First-principles data

According to r2SCAN meta-GGA, Cu1 Pt1 Y2 in P2₁/m has a spectral reflectance R(λ) at 450 nm of 41 %, a spectral reflectance R(λ) at 550 nm of 48 %, a spectral reflectance R(λ) at 633 nm of 56 % and a spectral reflectance R(λ) at 650 nm of 58 %.
According to r2SCAN+rVV10, C₁₂H₁₄N₈S₂ in C2/c has an electron effective mass at 5° from the c axis of 3.0 m0, a me* along b of 4.2 m0 and an effective mass of electrons at an angle of 5° to the normal of the (100) plane of 12 m0.
According to r2SCAN+rVV10, Co2 Se3 Te1 in C2/m has a Co 3d orbital occupancy per atom of 7.8, a barycentre of the filled part of the Co 3d band referenced to the Fermi energy of -1.74 eV, a Te 5s orbital occupancy per atom of 1.9, a barycentre of the filled part of the Te 5s band referenced to the Fermi energy of -11.50 eV, a Te 5p orbital occupancy per atom of 4.0 and a barycentre of the filled part of the Te 5p band referenced to the Fermi energy of -3.40 eV.
At the r2SCAN+rVV10 level, Bi1 In2 Te4 in I4/m shows an In 5p orbital occupancy per atom of 1.7, a Te 5s orbital occupancy per atom of 1.8, a tellurium 5s band centre (filled states only, valence band top at zero) of -10.50 eV, a Te 5p orbital occupancy per atom of 4.3 and a tellurium 5p band centre (filled states only, valence band top at zero) of -1.99 eV.
At the r2SCAN+rVV10 level, Ba1 Gd2 S4 in Pnma shows a formation enthalpy of -2.46 eV/atom.
At the r2SCAN meta-GGA level, Ni2Cu3Au4 in C2/m shows a color coordinate L* of 83, a CIELAB a* (+ red, − green) of 1, a CIE b* of 6 and a chroma C* of 6.
According to r2SCAN meta-GGA, Li2 O6 Pb1 Rh2 in C2/m has a Pb 6s orbital occupancy per atom of 1.2, a lead 6s band centre (filled states only, valence band top at zero) of -6.94 eV, a Pb 6p orbital occupancy per atom of 0.8, a lead 6p band centre (filled states only, valence band top at zero) of -5.07 eV, a Rh 4d orbital occupancy per atom of 7.3 and a rhodium 4d band centre (filled states only, valence band top at zero) of -2.37 eV.
At the r2SCAN+U shifted to the HSE06 gap level, F5 Fe1 Tl2 in P4/mmm shows a refractive index n (λ → ∞) of 1.71, a high-frequency dielectric constant ε∞ of 2.94, a n at 589 nm of 1.75, a static electronic birefringence of 0.009, a birefringence value (Δn) at λ = 589 nm of 0.009 and an Abbe number of 30.
According to r2SCAN meta-GGA, Ag1 Na2 O4 Pt1 in P2/m has a hole effective mass along [101] of 1.1 m0, a hole mass along the b-axis of 1.2 m0 and a hole effective mass along a direction 6° from [101̄] of 38 m0.
According to r2SCAN meta-GGA, Zr3Ru2Ir in P4/mmm has a color coordinate L* of 74, a CIELAB a* (+ red, − green) of 3, a CIE b* of 1 and a chroma C* of 3.
According to r2SCAN meta-GGA, Cu2 Rh1 Y2 in C2/m has a real part of the dielectric function at 633 nm of -3.0 and an imaginary part of the relative permittivity at 633 nm of 18.
According to r2SCAN meta-GGA, Ag9 Al2 La3 in Immm has a principal EFG component Vzz at the Al site of -1.70 ×10²¹ V/m², an asymmetry parameter η of the Al EFG tensor of 0.63, an Al quadrupolar coupling constant CQ (absolute value) of 6.02 MHz and a highest-frequency Al NQR line of 1.69 MHz.
At the r2SCAN+rVV10 level, Np1 S8 Tl3 Tm3 in R3̄m shows an ab-plane effective electron mass of 2.9 m0.
According to r2SCAN meta-GGA, La6Mg5In in Cmmm has a second-order elastic constant C11 of 75.8 GPa, a second-order elastic constant C12 of 3.1 GPa, a second-order elastic constant C13 of 30.0 GPa, a second-order elastic constant C22 of 75.1 GPa, a second-order elastic constant C23 of 30.5 GPa and a second-order elastic constant C33 of 45.8 GPa.
At the r2SCAN meta-GGA level, Ag1 Al4 Ti5 in P4/mmm shows a mean Ti Bader volume of 12.9 Å³, a mean Ag Bader volume of 21.0 Å³ and a mean Al Bader volume of 19.3 Å³.
At the r2SCAN meta-GGA level, As4 Sc1 Y3 in Cmmm shows a second-order elastic constant C11 of 156 GPa, a second-order elastic constant C12 of 29.5 GPa, a second-order elastic constant C13 of 64.2 GPa, a second-order elastic constant C22 of 192 GPa, a second-order elastic constant C23 of 29.5 GPa and a second-order elastic constant C33 of 156 GPa.
At the r2SCAN meta-GGA level, Ba1 La2 Mg1 O5 in Immm shows an n-type DOS effective mass of 0.99 m0, a conduction band effective density of states Nc at 300 K of 2.5e+19 per cm³, an energy distance from the lowest conduction band to the next of 1.78 eV, an effective mass of holes of 3.1 m0, a density of states effective mass of holes of 5.2 m0 and a valence band effective density of states Nv at 300 K of 2.9e+20 per cm³.
At the r2SCAN+rVV10 level, LiSeH·H2O in C2/m shows a mean Li Bader volume of 3.7 Å³, a mean O Bader volume of 20.7 Å³, a mean H Bader volume of 4.0 Å³ and a mean Se Bader volume of 38.9 Å³.
At the r2SCAN meta-GGA level, Ti1 Zr1 in Pmc2₁ shows a Zr 4d orbital occupancy per atom of 3.2, a barycentre of the filled part of the Zr 4d band referenced to the Fermi energy of -1.58 eV, a Ti 3d orbital occupancy per atom of 2.8 and a barycentre of the filled part of the Ti 3d band referenced to the Fermi energy of -1.29 eV.
According to r2SCAN+rVV10, Cl6 H1 U1 in P1̄ has a distance between the nearest hydrogen and chlorine atoms of 1.56 Å and a distance between the nearest uranium and chlorine atoms of 2.47 Å.
At the r2SCAN meta-GGA level, Au1 Hf1 Zn2 in P4/mmm shows a formation enthalpy of -0.26 eV/atom.
At the GW (G₀W₀@r2SCAN) level, Cs2 O6 S2 in P6₃mc shows a theoretical minimum direct band gap of 8.69 eV, a Z_VBM of 0.82, a quasiparticle residue at the bottom of the conduction band of 0.88, a bandgap calculated with spin–orbit coupling (SOC) of 8.69 eV and a theoretical lowest direct energy gap with spin–orbit effects of 8.69 eV.
At the r2SCAN+rVV10 level, Ga1 P1 Te2 Y4 in P2/m shows an ε2^inter(3 eV) of 8.4 and an ε2^inter(5 eV) of 9.4.
At the r2SCAN meta-GGA level, Ge1 Nb6 Pt1 in Pm3̄ shows a V/N of 17.2 Å3/atom.
According to r2SCAN meta-GGA, Ca1 La1 P2 Pd5 in P4/mmm has a bulk elastic modulus of 120 GPa.
According to r2SCAN meta-GGA, As1 La1 N1 Zn1 in R3m has a plasma frequency of 3.26 eV, an rms Fermi velocity ⟨v_F²⟩^(1/2) of 3.26 ×10⁵ m/s, a ρλ of 17.2 ×10⁻¹⁶ Ω m², a minimum plasma frequency of 2.59 eV, a largest intraband plasma frequency of 3.55 eV and a product of resistivity and electron mean free path along the most favourable axis of 15.7 ×10⁻¹⁶ Ω m².
According to r2SCAN meta-GGA, Cu2 Ni1 Sc1 in I4̄m2 has a principal EFG component Vzz at the Sc site of 0.07 ×10²¹ V/m², an asymmetry parameter η of the Sc EFG tensor of 0.00, a Sc quadrupolar coupling constant CQ (absolute value) of 0.358 MHz, a highest-frequency Sc NQR line of 0.077 MHz, a principal EFG component Vzz at the Ni site of -0.32 ×10²¹ V/m² and an asymmetry parameter η of the Ni EFG tensor of 0.00.
According to r2SCAN meta-GGA, Pd1 Ru1 Zr2 in P4/mmm has a shear modulus G of 44.9 GPa, a Young's modulus of elasticity of 124 GPa, a Poisson's ratio σ of 0.38, a D_calc of 9.02 g/cm^3, an inverse volume compressibility of 168 GPa and a universal anisotropy of 0.18.
At the r2SCAN+U level, Gd2 Mn2 O7 in Fd3̄m shows a Gd 5d orbital occupancy per atom of 1.1, a gadolinium 5d band centre (filled states only, valence band top at zero) of -3.00 eV, a Gd 4f orbital occupancy per atom of 7.1, a gadolinium 4f band centre (filled states only, valence band top at zero) of -2.22 eV, a Mn 3d orbital occupancy per atom of 4.8 and a manganese 3d band centre (filled states only, valence band top at zero) of -3.72 eV.
At the r2SCAN meta-GGA level, KGeIO6 in P312 shows a V/N of 14.7 Å3/atom.
According to r2SCAN+U shifted to the HSE06 gap, Co1 Li2 O8 Sn3 in R3̄m has a real part of the refractive index at 589 nm with the electric field perpendicular to c of 1.90 and a refractive index for 589 nm light polarised parallel to the c-axis of 1.88.
According to r2SCAN+rVV10, La1 Sb1 Sc1 in I4/mmm has a mean La Bader volume of 27.4 Å³, a mean Sc Bader volume of 17.9 Å³ and a mean Sb Bader volume of 40.7 Å³.